Within transition-state theory on optB88-vdW//r2SCAN+rVV10, the reaction [C4H9S]* + WF6 → F* + [C4H9S]WF5 at a full inhibitor layer of butanethiol (bound by BuSH → C4H9S* + ½ H2; 5.6 per nm²) on clean TiN (100) facet (supercell area 1.78 nm², p_gas = 10 Pa) (remark: not checked against measurements; from a constrained structure, not a true saddle; the constraint may raise the top; the reference layer relaxed to a lower form; the top may be a constrained point on the way into the layer; with estimated vibrations) is found to have a log10 of the reaction probability per impingement at T = 400 °C of -14.8.